DFT (LDA) run on perovskite-phase SrZrO3 with Ca occupying 2 of the Sr sites in 8 formula units, one quasi-random supercell, stress: none, space group: P21/m, pseudocubic axes: a ≤ b ≤ c (remark: the same calculation in PBEsol on the r2SCAN+rVV10 structure missed its lab check) finished: optical permittivity along a = 4.64, optical permittivity along b = 4.67, optical permittivity along c = 4.71
PBEsol on r²SCAN+rVV10 geometries run on anatase TiO2 co-doped with 1 B and 1 Ta on Ti sites per 8 formula units, most stable arrangement identified, P1 cell fully relaxed at 0 GPa, ideal anatase axis convention with a ≤ b (remark: this method missed its lab check) finished: optical permittivity along a = 5.82, optical permittivity along b = 6.17, optical permittivity along c = 5.61
DFT (LDA) run on Al-doped rutile TiO2 with 2 Al replacing Ti and 1 O vacancy per 16 formula units, (110) film held at 50% of the full epitaxial strain for a MoO2 substrate, most favorable configuration found, Cm (No. 8), ideal rutile coordinate system with a ≤ b (remark: the same calculation in PBEsol on the r2SCAN+rVV10 structure missed its lab check; the rutile cell can't hold a distortion that may lower it; for one orientation of the dopants) finished: optical permittivity along a = 6.10, optical permittivity along b = 6.10, optical permittivity along c = 7.65
PBEsol on r²SCAN+rVV10 geometries run on perovskite-phase BiScO3, unstressed R3c structure, pseudo-cubic axes ordered a ≤ b ≤ c (remark: this method missed its lab check) finished: optical permittivity along a = 6.14, optical permittivity along b = 6.14, optical permittivity along c = 6.14